First-principles data

crystal & space group & case & theory & remark & total magnetic moment per atom [μB/atom] & measured \\
\hline
Ti5Cr3C2N2 & C2 & keeping the Ti5Mo3C2N2 lattice & r²SCAN & doubtful & 0.35 & - \\
L12-ordered CrPt3 & - & (110) plane strained biaxially by -1.5% & r²SCAN & - & 0.74 & unstrained CrPt3 (Cu3Au type, Pm-3m): saturation moment per atom = 0.545 μB (0 K, ordered state) \\
FePd8 & I4/mmm & spins ferromagnetic & r²SCAN & - & 0.69 & - \\
MgVO3 & Cmcm & +2.4% biaxial strain in the (100) plane & vdW-DF2 & - & 0.20 & - \\
Ir4CoAl5 & P4/mmm & +2.4% biaxial strain in the (001) plane & PBEsol & - & 0.04 & - \\
Mo2PdNiSi2 & F-43m & - & optPBE-vdW & - & 0.21 & - \\
MnZnF4 & P-1 & - & PBEsol & not the ground state & 0.83 & - \\
NaMoGa2F6 & Fm-3m & - & PBEsol & - & 0.30 & - \\
FeCo2Ga & Fm-3m & - & r²SCAN & - & 1.29 & saturation moment per atom = 1.29 μB (at 4.2 or 5 K) \\
BaNiTe2O8 & R-3 & 120-degree spiral spin configuration & PBEsol0 & - & 0.00 & - \\
Rh5Mn & P-3m1 & - & optPBE-vdW & - & 0.31 & - \\
Ta3MnO8 & Cm & - & HSE06 & not the ground state & 0.42 & - \\